{"compound": "SrCl2F4", "space_group": "#70", "method": "PBE0", "ε∞": 2.45, "minimum optical phonon frequency at q = 0 [cm^-1]": 41, "maximum zone-center phonon frequency with LO-TO splitting [cm^-1]": 610}